At the r2SCAN+U+rVV10 level, RbAg2MnCl6 (P-1, No. 2) shows an electric field gradient (EFG) Vzz at manganese nuclei of 2.32 ×10²¹ V/m², an electric field gradient asymmetry η at the manganese nucleus of 0.27, a Mn quadrupolar coupling magnitude of 18.5 MHz and a highest zero-field quadrupole resonance frequency of the Mn nuclei of 5.48 MHz.
According to r2SCAN meta-GGA, Ta2WCo9 (P4/mmm, No. 123) has an electric field gradient (EFG) Vzz at tantalum nuclei of 0.50 ×10²¹ V/m², an electric field gradient asymmetry η at the tantalum nucleus of 0.00, a Ta quadrupolar coupling magnitude of 38.0 MHz, a highest zero-field quadrupole resonance frequency of the Ta nuclei of 8.14 MHz, an electric field gradient (EFG) Vzz at tungsten nuclei of -0.83 ×10²¹ V/m² and an electric field gradient asymmetry η at the tungsten nucleus of 0.00.